Simulation summary

When anatase TiO₂ with 2 Ti replaced by Sn in a supercell of 8 formula units (one quasi-random arrangement, no external stress, C2/m space group, axes of the anatase parent cell with a ≤ b, single-domain fixed-cell response at 0 K) is calculated with r²SCAN+rVV10 with PBEsol's Born charges and ε∞ (remark: this method missed its lab check), the orientationally averaged static dielectric constant is 38.9, the static relative permittivity along the a axis is 53.9, the zero-frequency dielectric constant for E ∥ b is 42.5 and the static permittivity εc is 20.2.
We ran DFT-PBEsol on the P21/c monoclinic phase of Hf₀.₅Zr₀.₅O₂ with Ce dopants occupying 6.25% of cation sites (on a (111) polar-phase template at 0% epitaxial strain, in its own energetically favored orientation, one Hf₁₅Zr₁₅Ce₂O₆₄ quasirandom configuration) (remark: not checked against measurements; the monoclinic phase is strongly distorted) and found that its εr^S (static, mean) is 32.6, its static permittivity normal to the film at fixed strain, with its long axis at about 55° to the film's normal, its twofold axis at about 55° to the film's normal and the normal within its acute angle is 27.1, its mean electronic dielectric constant is 5.28, its smallest principal component of the clamped static dielectric tensor is 18.6, its ε2^S (static, ε1^S ≤ ε2^S ≤ ε3^S, principal values) is 26.7 and its greatest principal value of the static relative permittivity tensor at zero strain change is 52.6.
When cation-codoped polar orthorhombic HfO₂ containing Al (6.25% of cation sites) and Nb (6.25% of cation sites) ((001) thin film under 0% biaxial strain, one quasirandom Hf₂₈Al₂Nb₂O₆₄ supercell) is calculated with r²SCAN+rVV10 (remark: not checked against measurements), the εr^S (static, mean) is 22.2, the out-of-plane static dielectric constant at fixed strain is 23.5, the mean electronic dielectric constant is 4.77, the static relative permittivity εr along the long axis a at constant strain is 18.9, the static dielectric tensor component ε22 at constant strain is 24.1 and the static relative permittivity εr along the polar c-axis at constant strain is 23.5.
When monoclinic (P21/c) ZrO2 with Al on 6.25% of the cation sites, Ce on 3.12% of the cation sites and compensating vacancies on 1.56% of the O sites (stress-free, one quasi-random Zr29Al2CeO63 cell) is calculated with DFT (LDA), the εr^S (static, mean) is 20.1, the smallest principal component of the clamped static dielectric tensor is 17.1, the ε2^S (static, ε1^S ≤ ε2^S ≤ ε3^S, principal values) is 21.2 and the greatest principal value of the static relative permittivity tensor at zero strain change is 21.9.
We ran r²SCAN+rVV10 on tetragonal (P42/nmc) ZrO2 with Se on 6.25% of the anion sites (no external stress, supercell composition Zr₃₂O₆₀Se₄) (remark: this method missed its lab check; the tetragonal cell is distorted, and is tetragonal only on average; the cell is held, and may deform if free; linear only in small fields) and found that its εr^S (static, mean) is 36.3, its smallest principal component of the clamped static dielectric tensor is 21.4, its ε2^S (static, ε1^S ≤ ε2^S ≤ ε3^S, principal values) is 38.0 and its greatest principal value of the static relative permittivity tensor at zero strain change is 49.4.
We ran DFT (LDA) on O-deficient, N-doped tetragonal ZrO₂ (P42/nmc) with 6.25% N on anion sites and 3.12% compensating vacancies on O sites (no external stress, supercell composition Zr₃₂O₅₈N₄) (remark: the same calculation in r2SCAN+rVV10 missed its lab check) and found that its εr^S (static, mean) is 37.5, its smallest principal component of the clamped static dielectric tensor is 23.5, its ε2^S (static, ε1^S ≤ ε2^S ≤ ε3^S, principal values) is 41.2 and its greatest principal value of the static relative permittivity tensor at zero strain change is 47.7.
When polar orthorhombic (Pca21) ZrO2 with Ba on 3.12% of the cation sites and compensating vacancies on 1.56% of the O sites ((111) film at +3% biaxial strain, one quasi-random Zr31BaO63 cell) is calculated with DFT (r2SCAN) (remark: not checked against measurements), the εr^S (static, mean) is 32.9, the out-of-plane static dielectric constant at fixed strain is 32.1, the mean electronic dielectric constant is 4.95, the static relative permittivity εr along the long axis a at constant strain is 23.3, the static dielectric tensor component ε22 at constant strain is 34.1 and the static relative permittivity εr along the polar c-axis at constant strain is 41.3.
When the anatase modification of TiO₂ (film with -3% equibiaxial strain in the (112) plane, C2/c symmetry, ideal anatase axes ordered a ≤ b, monodomain, cell fully clamped, 0 K) is calculated with DFT-PBEsol (remark: the same calculation in r2SCAN+rVV10 missed its lab check), the orientationally averaged static dielectric constant is 46.4, the static dielectric constant εs normal to the film plane is 62.4, the static relative permittivity along the a axis is 55.4, the zero-frequency dielectric constant for E ∥ b is 55.4 and the static permittivity εc is 28.5.
When t-phase HfO₂ (P42/nmc) with 6.25% Y (cation-site basis) and 1.56% compensating O vacancies (O-site basis) (on a (111) polar-phase template at +1% epitaxial strain, in its own energetically favored orientation, one Hf₃₀Y₂O₆₃ quasirandom configuration) is calculated with DFT (r2SCAN) (remark: the same calculation in r2SCAN+rVV10 missed its lab check; the tetragonal cell is distorted, and is tetragonal only on average), the εr^S (static, mean) is 44.0, the out-of-plane static permittivity at fixed strain, fourfold axis about 55° from the film normal is 31.1, the smallest principal component of the clamped static dielectric tensor is 19.3, the ε2^S (static, ε1^S ≤ ε2^S ≤ ε3^S, principal values) is 36.7 and the greatest principal value of the static relative permittivity tensor at zero strain change is 76.2.
When polar orthorhombic (Pca21) Hf0.25Zr0.75O2 with Sr on 3.12% of the cation sites and compensating vacancies on 1.56% of the O sites (stress-free, one quasi-random Zr24Hf7SrO63 cell) is calculated with DFT (LDA), the εr^S (static, mean) is 24.0, the static relative permittivity εr along the long axis a at constant strain is 20.9, the static dielectric tensor component ε22 at constant strain is 25.5 and the static relative permittivity εr along the polar c-axis at constant strain is 25.6.
We ran DFT (LDA) on polar orthorhombic Hf₀.₅Zr₀.₅O₂ (space group 29) with cation-site Al at 18.8% and compensating O vacancies on 4.69% of the O sublattice (relaxed lattice parameters and positions (zero stress), one Hf₁₃Zr₁₃Al₆O₆₁ SQS, no configurational averaging) and found that its εr^S (static, mean) is 21.3, its static relative permittivity εr along the long axis a at constant strain is 20.1, its static dielectric tensor component ε22 at constant strain is 21.9 and its static relative permittivity εr along the polar c-axis at constant strain is 21.9.
When polar orthorhombic (Pca21) HfO2 with Al on 12.5% of the cation sites and Nb on 12.5% of the cation sites (stress-free, one quasi-random Hf24Al4Nb4O64 cell) is calculated with DFT-PBEsol, the εr^S (static, mean) is 25.5, the static relative permittivity εr along the long axis a at constant strain is 20.0, the static dielectric tensor component ε22 at constant strain is 28.2 and the static relative permittivity εr along the polar c-axis at constant strain is 28.3.
We ran DFT (LDA) on perovskite SrTiO₃ with 1 Mg and 2 Nb both substituting for Ti per 8 formula units (0 K clamped monodomain response, lowest-energy atomic arrangement found, zero-stress geometry in P1, axes apc ≤ bpc ≤ cpc) (remark: the same calculation in r2SCAN+rVV10 missed its lab check; functionals disagree over twofold along one direction; the cell is polar, so this may be a frozen ferroelectric's response; omits the quantum motion that keeps real SrTiO3 non-polar) and found that its orientationally averaged static dielectric constant is 231, its static relative permittivity along the a axis is 304, its zero-frequency dielectric constant for E ∥ b is 320 and its static permittivity εc is 68.7.
We ran DFT (r2SCAN) on HfO₂ in the tetragonal P42/nmc phase with 12.5% lanthanum and 6.25% tungsten substitution on the cation sublattice (relaxed lattice parameters and positions (zero stress), one Hf₂₆La₄W₂O₆₄ SQS, no configurational averaging) (remark: the same calculation in r2SCAN+rVV10 missed its lab check; the tetragonal cell is distorted, and is tetragonal only on average) and found that its εr^S (static, mean) is 35.6, its smallest principal component of the clamped static dielectric tensor is 22.7, its ε2^S (static, ε1^S ≤ ε2^S ≤ ε3^S, principal values) is 39.5 and its greatest principal value of the static relative permittivity tensor at zero strain change is 44.6.
When CaTiO₃ with the perovskite structure (pseudomorphic (110) layer, in-plane strain εxx = εyy = 0%, P-1, pseudocubic axes b ≥ a, one domain, constant-strain conditions at 0 K) is calculated with DFT-PBEsol (remark: the same calculation in r2SCAN+rVV10 missed its lab check; a very soft mode makes the permittivity uncertain normal to the film; functionals disagree over twofold along one direction; r2SCAN+rVV10 overestimates undoped CaTiO3's permittivity), the orientationally averaged static dielectric constant is 1300, the static dielectric constant εs normal to the film plane is 1230, the static relative permittivity along the a axis is 570, the zero-frequency dielectric constant for E ∥ b is 2180 and the static permittivity εc is 1170.
When the P21/c monoclinic phase of HfO₂ with Be dopants at 3.12% of cation sites and charge-neutralizing O vacancies at 1.56% of sites (on a (001) polar-phase template at -2% epitaxial strain, in its own energetically favored orientation, one Hf₃₁BeO₆₃ quasirandom configuration) is calculated with r²SCAN+rVV10 (remark: not checked against measurements), the εr^S (static, mean) is 16.4, the clamped out-of-plane static dielectric constant with the long axis normal to the film and the 2-fold axis in-plane is 14.3, the mean electronic dielectric constant is 4.54, the smallest principal component of the clamped static dielectric tensor is 14.0, the ε2^S (static, ε1^S ≤ ε2^S ≤ ε3^S, principal values) is 17.4 and the greatest principal value of the static relative permittivity tensor at zero strain change is 17.8.
When Hf₀.₅Zr₀.₅O₂ in the polar orthorhombic Pca2_1 structure with La replacing 3.12% and Ga replacing 3.12% of the cations, charge-balanced by vacancies on 1.56% of the O sites (relaxed lattice parameters and positions (zero stress), one Hf₁₅Zr₁₅LaGaO₆₃ SQS, no configurational averaging) is calculated with DFT (r2SCAN), the εr^S (static, mean) is 24.0, the static relative permittivity εr along the long axis a at constant strain is 21.6, the static dielectric tensor component ε22 at constant strain is 24.9 and the static relative permittivity εr along the polar c-axis at constant strain is 25.5.
When polar orthorhombic (Pca21) ZrO2 with Y on 12.5% of the cation sites and compensating vacancies on 3.12% of the O sites ((111) film at +2% biaxial strain, one quasi-random Zr28Y4O62 cell) is calculated with DFT-PBEsol (remark: not checked against measurements; the polar phase is strongly distorted; a more distorted form of the stress-free polar phase is lower; linear only in small fields), the εr^S (static, mean) is 33.2, the out-of-plane static dielectric constant at fixed strain is 31.6, the static relative permittivity εr along the long axis a at constant strain is 23.5, the static dielectric tensor component ε22 at constant strain is 31.5 and the static relative permittivity εr along the polar c-axis at constant strain is 44.6.
We ran r²SCAN+rVV10 on tetragonal (P42/nmc) ZrO2 with Sc on 3.12% of the cation sites and V on 3.12% of the cation sites (stress-free, one quasi-random Zr30ScVO64 cell) (remark: this method missed its lab check) and found that its εr^S (static, mean) is 42.4, its smallest principal component of the clamped static dielectric tensor is 20.0, its ε2^S (static, ε1^S ≤ ε2^S ≤ ε3^S, principal values) is 52.9 and its greatest principal value of the static relative permittivity tensor at zero strain change is 54.2.
We ran r²SCAN+rVV10 with PBEsol's Born charges and ε∞ on rutile-phase TiO₂ containing 1 La and 1 Ta in place of Ti atoms per 16 formula units (energetically most favorable arrangement found, no external stress, P1 space group, axes of the rutile parent cell with a ≤ b, single-domain fixed-cell response at 0 K) (remark: this method missed its lab check; the rutile cell is partly reconstructed; the rutile cell can't hold a distortion that may lower it; the cell is polar, so this may be a frozen ferroelectric's response; undoped rutile TiO2 comes out much too soft) and found that its orientationally averaged static dielectric constant is 132, its static relative permittivity along the a axis is 102, its zero-frequency dielectric constant for E ∥ b is 109 and its static permittivity εc is 187.
We ran DFT (LDA) on the P21/c monoclinic phase of HfO₂ with Dy dopants at 6.25% of cation sites and charge-neutralizing O vacancies at 1.56% of sites (relaxed lattice parameters and positions (zero stress), one Hf₃₀Dy₂O₆₃ SQS, no configurational averaging) and found that its εr^S (static, mean) is 17.1, its smallest principal component of the clamped static dielectric tensor is 14.4, its ε2^S (static, ε1^S ≤ ε2^S ≤ ε3^S, principal values) is 17.7 and its greatest principal value of the static relative permittivity tensor at zero strain change is 19.4.
We ran DFT (r2SCAN) on polar orthorhombic Hf₀.₅Zr₀.₅O₂ (space group 29) with cation-site Be at 6.25% and compensating O vacancies on 3.12% of the O sublattice (relaxed lattice parameters and positions (zero stress), one Hf₁₅Zr₁₅Be₂O₆₂ SQS, no configurational averaging) and found that its εr^S (static, mean) is 23.9, its static relative permittivity εr along the long axis a at constant strain is 19.9, its static dielectric tensor component ε22 at constant strain is 24.8 and its static relative permittivity εr along the polar c-axis at constant strain is 27.1.
When CaTiO₃ with the perovskite structure ((001) film clamped to the lattice of SrRuO3, space group Pmn21, pseudocubic axes a ≤ b, single domain at 0 K and fixed strain) is calculated with r²SCAN+rVV10 with PBEsol's Born charges and ε∞ (remark: this method missed its lab check; the cell is polar, so this may be a frozen ferroelectric's response; r2SCAN+rVV10 overestimates undoped CaTiO3's permittivity), the orientationally averaged static dielectric constant is 54.9, the static dielectric constant εs normal to the film plane is 63.0, the static relative permittivity along the a axis is 50.9, the zero-frequency dielectric constant for E ∥ b is 50.9 and the static permittivity εc is 63.0.
We ran DFT (LDA) on P21/c HfO₂ (pinned to the (001) surface mesh of the polar phase at +2% biaxial strain, own lowest-energy film orientation) (remark: not checked against measurements) and found that its εr^S (static, mean) is 17.3, its clamped static ε⊥ with the long axis and the twofold axis in-plane is 20.0, its mean electronic dielectric constant is 4.96, its smallest principal component of the clamped static dielectric tensor is 14.5, its ε2^S (static, ε1^S ≤ ε2^S ≤ ε3^S, principal values) is 17.5 and its greatest principal value of the static relative permittivity tensor at zero strain change is 20.1.
We ran DFT (r2SCAN) on monoclinic (P21/c) Hf0.5Zr0.5O2 with Si on 6.25% of the cation sites (clamped to the polar phase's (001) plane at -1% biaxial strain, in its own lowest orientation, one quasi-random Hf15Zr15Si2O64 cell) (remark: not checked against measurements; the monoclinic phase is strongly distorted) and found that its εr^S (static, mean) is 19.0, its clamped out-of-plane static dielectric constant with the long axis normal to the film and the 2-fold axis in-plane is 17.0, its mean electronic dielectric constant is 4.60, its smallest principal component of the clamped static dielectric tensor is 16.3, its ε2^S (static, ε1^S ≤ ε2^S ≤ ε3^S, principal values) is 18.0 and its greatest principal value of the static relative permittivity tensor at zero strain change is 22.8.
When polar orthorhombic (Pca21) Hf0.5Zr0.5O2 ((101) film at +1% biaxial strain, one quasi-random Hf16Zr16O64 cell) is calculated with DFT (r2SCAN) (remark: not checked against measurements), the εr^S (static, mean) is 24.7, the out-of-plane static dielectric constant at fixed strain is 22.8, the mean electronic dielectric constant is 4.88, the static relative permittivity εr along the long axis a at constant strain is 20.9, the static dielectric tensor component ε22 at constant strain is 27.7 and the static relative permittivity εr along the polar c-axis at constant strain is 25.6.
When polar orthorhombic (Pca21) ZrO₂ with Ga on 12.5% of the cation sites and F on 6.25% of the anion sites (relaxed lattice parameters and positions (zero stress), one Zr₂₈Ga₄O₆₀F₄ SQS, no configurational averaging) is calculated with DFT-PBEsol, the εr^S (static, mean) is 30.3, the static relative permittivity εr along the long axis a at constant strain is 21.9, the static dielectric tensor component ε22 at constant strain is 27.7 and the static relative permittivity εr along the polar c-axis at constant strain is 41.3.
When monoclinic (P21/c) ZrO2 with Y on 12.5% of the cation sites and F on 6.25% of the anion sites (stress-free, one quasi-random Zr28Y4O60F4 cell) is calculated with r²SCAN+rVV10, the εr^S (static, mean) is 18.6, the smallest principal component of the clamped static dielectric tensor is 15.9, the ε2^S (static, ε1^S ≤ ε2^S ≤ ε3^S, principal values) is 19.6 and the greatest principal value of the static relative permittivity tensor at zero strain change is 20.3.
We ran DFT (LDA) on cerium-doped HfO₂ in the polar Pca2_1 phase, Ce on 25% of cation sites (relaxed lattice parameters and positions (zero stress), one Hf₂₄Ce₈O₆₄ SQS, no configurational averaging) and found that its εr^S (static, mean) is 27.4, its static relative permittivity εr along the long axis a at constant strain is 23.3, its static dielectric tensor component ε22 at constant strain is 27.9 and its static relative permittivity εr along the polar c-axis at constant strain is 31.2.
We ran r²SCAN+rVV10 on polar orthorhombic HfO₂ (space group 29) with cation-site Ba at 3.12% and compensating O vacancies on 1.56% of the O sublattice ((111) thin film under +2% biaxial strain, one quasirandom Hf₃₁BaO₆₃ supercell) (remark: not checked against measurements) and found that its εr^S (static, mean) is 23.5, its out-of-plane static dielectric constant at fixed strain is 21.7, its mean electronic dielectric constant is 4.69, its static relative permittivity εr along the long axis a at constant strain is 20.5, its static dielectric tensor component ε22 at constant strain is 24.9 and its static relative permittivity εr along the polar c-axis at constant strain is 25.1.
When Hf₀.₅Zr₀.₅O₂ in the tetragonal P42/nmc phase with 12.5% yttrium and 6.25% tungsten substitution on the cation sublattice (relaxed lattice parameters and positions (zero stress), one Hf₁₃Zr₁₃Y₄W₂O₆₄ SQS, no configurational averaging) is calculated with r²SCAN+rVV10 (remark: this method missed its lab check; the tetragonal cell is distorted, and is tetragonal only on average), the εr^S (static, mean) is 37.8, the smallest principal component of the clamped static dielectric tensor is 20.7, the ε2^S (static, ε1^S ≤ ε2^S ≤ ε3^S, principal values) is 40.4 and the greatest principal value of the static relative permittivity tensor at zero strain change is 52.4.
We ran r²SCAN+rVV10 with PBEsol's Born charges and ε∞ on the Ruddlesden-Popper phase Sr₂ZrO₄ ((001) epilayer, in-plane strain 0%, space group P42/ncm, Ruddlesden-Popper prototype axes a ≤ b, monodomain, strain clamped, T = 0 K) (remark: not checked against measurements) and found that its orientationally averaged static dielectric constant is 21.7, its static dielectric constant εs normal to the film plane is 14.7, its static relative permittivity along the a axis is 25.1, its zero-frequency dielectric constant for E ∥ b is 25.1 and its static permittivity εc is 14.7.